First-principles data

| crystal | case | method | remark | result |
|---|---|---|---|---|
| hydroxylated wz-ZnO(0001) slab with a bridging OH surface density of 5.6 nm⁻² | reaction Hf(NMe2)4 → Hf(NMe2)3* + NMe2* (with further changes of bonds; Hf(NMe2)4 = tetrakis(dimethylamido)hafnium), 1.08 nm² of surface per supercell | rev-vdW-DF2//r2SCAN+rVV10 | r2SCAN+rVV10 missed its lab check on barriers; crowded by its periodic images; the polar slab has an unscreened field; the saddle may be that of another motion | apparent barrier (transition state vs. separated reactants) -2.50 eV |
| bare W(110) surface | reaction [S]* + Si2Cl6 → Cl* + [S]Si(SiCl3)Cl2* at a full inhibitor layer of butanethiol (bound by BuSH → C4H9* + S* + ½ H2; 2.7 per nm²), 1.48 nm² of surface per supercell | optB88-vdW//r2SCAN+rVV10 | not checked against measurements; an unconfirmed saddle | apparent barrier (transition state vs. separated reactants) -0.01 eV; ETS − EIS, with the adsorbed state as initial state (IS) 0.85 eV |
| a-SiO2 (4.1 OH/nm²) | reaction [CH3O3S]* + HfCp(NMe2)3 → NMe2* + [CH3O3S]Hf(C5H5)(NMe2)2 (HfCp(NMe2)3 = (cyclopentadienyl)tris(dimethylamido)hafnium) at a full inhibitor layer of methanesulfonic acid (bound by MeSO3H + OH* → CH3SO3* + H2O; 3.4 per nm²), less one molecule per cell,, 1.45 nm² of surface per supercell | rev-vdW-DF2//r2SCAN+rVV10 | not checked against measurements; one patch of a glass that a learned potential made; the slab has a lower form | apparent barrier (transition state vs. separated reactants) 0.12 eV; ETS − EIS, with the adsorbed state as initial state (IS) 0.81 eV; ΔEr for forming the adsorbed products from the non-interacting reactants -1.13 eV; ΔE, separated reactants → separated products -0.68 eV |
| bare Mo(110) surface | reaction Mo(CO)6 → Mo(CO)5* + CO* at a full inhibitor layer of butanoic acid (bound by nPrCOOH → C4H7O* + O* + ½ H2; 3.9 per nm²), less one molecule per cell,, 1.54 nm² of surface per supercell | optB88-vdW//r2SCAN+rVV10 | not checked against measurements; a higher saddle may lie on the way; from a constrained structure, not a true saddle | apparent barrier (transition state vs. separated reactants) -0.52 eV; inhibitor-induced shift in transition-state energy (inhibited minus uninhibited surface, each at its best site) 3.79 eV |
| clean TiN (100) facet | reaction [C6H6N]* + Ru(EtCp)2 → EtCp* + [C6H6N]Ru(EtCp)* (Ru(EtCp)2 = bis(ethylcyclopentadienyl)ruthenium) at a full inhibitor layer of aniline (bound by aniline → C6H6N* + ½ H2; 4.5 per nm²), less one molecule per cell,, 1.78 nm² of surface per supercell | r2SCAN+rVV10 | not checked against measurements; a lower path may exist; from a constrained structure, not a true saddle | apparent barrier (transition state vs. separated reactants) 4.18 eV |
| OSG (SiCOH) with one methyl group per three Si atoms (modeled as Si30C10O55H30) | reaction Si-CH3 + HCl → Si-Cl + CH4 of one molecule with one Si-CH3 bond, for one 1.84 Å Si–C bond selected for low product energy, attacked Si coordinated by 3 O and 1 C, leaving C by 3 H and 1 Si, at 111°, 111° and 111° to the breaking bond | r2SCAN on r2SCAN+rVV10 geometries | barely checked against measurements; the glass is a bond-switching model; probably about 0.2 eV too low, to judge by coupled cluster on molecules | transition-state energy relative to the gas-phase molecule and pristine glass 2.04 eV; transition-state energy above the molecule's lowest state beside the bond 2.27 eV |
| amorphous SiO2 with one OH group to six Si (modelled as Si36O75H6) | reaction Si-OH + HF → Si-F + H2O of one molecule with one Si-OH bond, mean over 3 typical bonds | rev-vdW-DF2 on r2SCAN+rVV10 geometries | barely checked against measurements; the glass is a bond-switching model; probably about 0.2 eV too low, to judge by coupled cluster on molecules; at some sites a higher saddle may lie on the way | transition-state energy relative to the gas-phase molecule and pristine glass 0.61 eV; transition-state energy above the molecule's lowest state beside the bond 1.07 eV |
| bare Cu(111) | reaction HfCl4 → HfCl3* + Cl* at a full inhibitor layer of pivalic acid (bound by tBuCOOH → C5H9O2* + ½ H2; 3.4 per nm²), 1.48 nm² cell | optB88-vdW//r2SCAN+rVV10 | not checked against measurements; the inhibitors move aside, over an unknown barrier; the top may be a constrained point on the way into the layer | apparent barrier (transition state vs. separated reactants) 0.77 eV; inhibitor-induced shift in transition-state energy (inhibited minus uninhibited surface, each at its best site) 1.47 eV |
| a-Si3N4 with 4.3 NH2/nm² and 4.3 NH/nm² | reaction [C7H5O2]* + MoO2Cl2 → Cl* + [C7H5O2]MoO2Cl at a full inhibitor layer of benzoic acid (bound by PhCOOH + NH2* → C7H5O2* + NH3; 4.3 per nm²), 1.16 nm² of surface per supercell | HSE06-D3(BJ)//r2SCAN+rVV10 | not checked against measurements; a higher saddle may lie on the way; its edge-sharing tetrahedra may be unusually reactive; one patch of a glass that a learned potential made; the slab has a lower form | apparent barrier (transition state vs. separated reactants) 2.26 eV; ETS − EIS, with the adsorbed state as initial state (IS) 2.77 eV |
| hydrogenated amorphous silicon (a-Si:H) containing 10% hydrogen (H12Si108 supercell) | reaction Si-H + HF → Si-F + H2 of one molecule with one Si-H bond, on average for 3 bonds taken as representative | rev-vdW-DF2 on r2SCAN+rVV10 geometries | barely checked against measurements; a learned potential made the glass; some cells of the glass have a lower form; probably about 0.2 eV too low, to judge by coupled cluster on molecules | transition-state energy relative to the gas-phase molecule and pristine glass 1.21 eV |
| m-HfO2(-111) surface with mixed hydroxylation, 2.3 bridging and 2.3 terminal OH per nm² | reaction Mo(CO)6 → Mo(CO)5* + CO (neutral ligand's displacement), slab model with a 1.31 nm² lateral cell | r2SCAN+rVV10 | not checked against measurements; the barrier may be largely the molecule's release from another site | apparent activation energy (TS relative to the separated reactants) 0.23 eV; reverse activation energy from the adsorbed products 0.82 eV |
| amorphous WO3 with 4.1 OH per nm² (a model of tungsten's native oxide) | reaction O-[C3H9Si]* + Ru(EtCp)2 → O-Ru(EtCp)* + [C3H9Si]EtCp (Ru(EtCp)2 = bis(ethylcyclopentadienyl)ruthenium) at a full inhibitor layer of (dimethylamino)trimethylsilane (bound by SiMe3(NMe2) + H* → SiC3H9* + C2H7N; 2.7 per nm²), 1.46 nm² cell | r2SCAN+rVV10 | not checked against measurements; from a constrained structure, not a true saddle; one patch of a glass that a learned potential made | apparent barrier (transition state vs. separated reactants) 4.38 eV; ETS − EIS, with the adsorbed state as initial state (IS) 5.05 eV |
| hydrogenated amorphous silicon nitride (a-SiN:H, 20 at.% H, Si44N62H26 supercell) | reaction Si-H + HF → Si-F + H2 of one molecule with one Si-H bond, at one bond of length 1.48 Å chosen for a low saddle-point energy, nearest-neighbour distances of the attacked Si 1.48 Å (H) and 1.69, 1.72, 1.78 Å (N), leaving H coordinated to 1 Si | r2SCAN on r2SCAN+rVV10 geometries | barely checked against measurements; the glass is a bond-switching model; other bonds change too; probably about 0.2 eV too low, to judge by coupled cluster on molecules | transition-state energy relative to the gas-phase molecule and pristine glass 0.57 eV; transition-state energy above the molecule's lowest state beside the bond 1.30 eV |
| bare Ru(0001) surface | reaction Hf(NMe2)4 → C8H23HfN4* + H* (by C-H scission; Hf(NMe2)4 = tetrakis(dimethylamido)hafnium) at a full inhibitor layer of CF3COOH (bound by CF3COOH → C2O2F3* + ½ H2; 6.3 per nm²), 1.57 nm² of surface per supercell | rev-vdW-DF2//r2SCAN+rVV10 | not checked against measurements; a higher saddle may lie on the way; other bonds change too; the inhibitors move aside, over an unknown barrier | apparent barrier (transition state vs. separated reactants) 2.71 eV; inhibitor-induced shift in transition-state energy (inhibited minus uninhibited surface, each at its best site) 5.55 eV |
| GeS2 glass | reaction Ge-S + HF → Ge-F + H-S of one molecule with one Ge-S bond, on average for 3 bonds taken as representative | PBE0-D3(BJ) on r2SCAN+rVV10 geometries | barely checked against measurements; a learned potential made the glass; probably about 0.2 eV too low, to judge by coupled cluster on molecules | transition-state energy relative to the gas-phase molecule and pristine glass 1.17 eV; transition-state energy above the molecule's lowest state beside the bond 1.19 eV |
| a-Al2O3 (7.2 OH/nm²) | reaction O-H* + MoCl5 → O-MoCl4* + HCl at a full inhibitor layer of pyrrole (bound by pyrrole + OH* → C4H4N* + H2O; 2.7 per nm²), 1.11 nm² of surface per supercell | r2SCAN+rVV10 | not checked against measurements; from a constrained structure, not a true saddle; one patch of a glass that a learned potential made; the slab has a lower form; the true top may be higher | apparent barrier (transition state vs. separated reactants) -0.98 eV; ETS − EIS, with the adsorbed state as initial state (IS) 0.53 eV; inhibitor-induced shift in transition-state energy (inhibited minus uninhibited surface, each at its best site) 0.33 eV |
| a-Ta2O5 (4.7 OH/nm²) | reaction O-H* + Ru(tmm)(CO)3 → O-Ru(CO)3(tmm·H)* (Ru(tmm)(CO)3 = tricarbonyl(trimethylenemethane)ruthenium) at a full inhibitor layer of bis(dimethylamino)dimethylsilane (bound by SiMe2(NMe2)2 + H* → SiC4H12N* + C2H7N; 3.1 per nm²), 1.27 nm² of surface per supercell | r2SCAN+rVV10 | not checked against measurements; from a constrained structure, not a true saddle; one patch of a glass that a learned potential made; the slab has a lower form; the true top may be higher | apparent barrier (transition state vs. separated reactants) 2.15 eV; ETS − EIS, with the adsorbed state as initial state (IS) 2.60 eV; inhibitor-induced shift in transition-state energy (inhibited minus uninhibited surface, each at its best site) 1.89 eV |
| clean GaN(10-10) surface with one substitutional indium atom at the nearest like top-layer site not directly bonded to the reacting site | reaction NH3(g) → NH2* + H* (dissociative adsorption; NH2 goes to the Ga atom and H to the N atom) at two bonded surface atoms (bare Ga and bare N), slab model with a 1.32 nm² lateral cell | RPBE//r2SCAN+rVV10 | r2SCAN+rVV10 missed its lab check on barriers | apparent activation energy (TS relative to the separated reactants) -0.17 eV; ΔE‡_rev 1.77 eV |
| hydroxylated monoclinic ZrO2 (-111) surface with a bridging OH density of 4.5 nm⁻² | reaction O-H* + MoO2Cl2 → O-MoO2Cl* + HCl, 1.33 nm² of surface per supercell | rev-vdW-DF2//r2SCAN+rVV10 | r2SCAN+rVV10 missed its lab check on barriers; a higher saddle may lie on the way; the saddle covers only part of the step | apparent barrier (transition state vs. separated reactants) -1.71 eV |
| Si22C22O33H66 model of organosilicate glass (SiCOH) with a methyl-to-silicon ratio of 1 | reaction Si-O + HF → Si-F + H-O of one molecule with one Si-O bond, site selected for a low-energy activated complex, Si–O distance 1.64 Å, first shell of 2 O and 2 C for the attacked Si and 2 Si for the leaving O, Si–O–Si = 137° | r2SCAN on r2SCAN+rVV10 geometries | barely checked against measurements; the glass is a bond-switching model; probably about 0.2 eV too low, to judge by coupled cluster on molecules; the highest of 2 saddles | transition-state energy relative to the gas-phase molecule and pristine glass 0.70 eV; transition-state energy above the molecule's lowest state beside the bond 1.09 eV |
| amorphous SiCN:H dielectric whose H atomic fraction is 39% (represented by Si36N22C28H54) | reaction Si-H + H2O → Si-OH + H2 of one molecule with one Si-H bond, lowest value found among bonds of this type | r2SCAN+rVV10 | barely checked against measurements; the glass is a bond-switching model; probably about 0.2 eV too low, to judge by coupled cluster on molecules | transition-state energy relative to the gas-phase molecule and pristine glass 1.09 eV |
| porous organosilicate glass (SiCOH) with a CH3:Si ratio of 2:3 (Si27C18O45H54 model) | reaction Si-CH3 + H2 → Si-H + CH4 of one molecule with one Si-CH3 bond, a single 1.84 Å bond, picked for its low TS energy, between the attacked Si (bound to 3 O, 1 C) and the leaving C (bound to 3 H, 1 Si, angles to the bond 109°, 111°, 112°) | r2SCAN+rVV10 | barely checked against measurements; the glass is a bond-switching model; other bonds change too; probably about 0.2 eV too low, to judge by coupled cluster on molecules | transition-state energy relative to the gas-phase molecule and pristine glass 2.90 eV; transition-state energy above the molecule's lowest state beside the bond 2.96 eV |